First-principles data

- CrRu3 [Pmmn], (001) surface, t_film = 4.6 Å: HSE06 work function 4.86 eV
- barium metaniobate (BaNb2O6) [Pbam], (100) surface, t_film = 9.1 Å: PBEsol electron affinity 3.66 eV
- YNiAl4 [P2_1/m], neutral Vac_Ni center, 24-atom supercell, referenced to the pure elements: PBEsol formation energy 2.04 eV
- MgRh4Zn3 [R-3m]: PET-MAD-S 1.6 (machine-learned potential) bulk modulus 160 GPa